{"formula": "BaSr3Cl8", "sg": "Pm-3m", "xc": "DFT-PBEsol", "me* [m₀]": 0.58}
{"formula": "Zn4Se2TeS", "sg": "I-42m", "xc": "HSE06@PBE", "calculated E_gap [eV]": 2.3}
{"formula": "Pt3PdSi2", "sg": "C222", "xc": "PET-OMat-S (machine-learned potential)", "arithmetic mean of the Voigt and Reuss shear moduli [GPa]": 45.72, "E_Hill [GPa]": 126.8, "Poisson's ratio from the Hill-averaged bulk and shear moduli": 0.386}
{"formula": "(110) B2 ScAg surface", "sg": "Pm-3m", "case": "9.7 Å film", "xc": "PW91", "workfunction [eV]": 3.1}
{"formula": "GeSb2Se2Te2", "sg": "R3m", "case": "neutral missing Te atom (v_Te) (3-fold site), 28-atom cell, from the pure elements", "xc": "rev-vdW-DF2", "formation enthalpy [eV]": 1.5}
{"formula": "Pb4Zr2HfTiO12", "sg": "Amm2", "xc": "MACE-MPA-0 (machine-learned potential)", "average volume per atom [Å³ per atom]": 15}
{"formula": "(010) YCoC2 surface", "sg": "Amm2", "case": "9.0 Å film", "xc": "DFT-PBE", "remark": "doubtful", "N(E) within ~0.2 eV of EF [states/eV per atom]": 0.378}
{"formula": "(101) LaRu2P2 surface", "sg": "I4/mmm", "case": "11.3 Å film", "xc": "MACE-MPA-0 (machine-learned potential)", "surface formation energy [J m-2]": 1.3}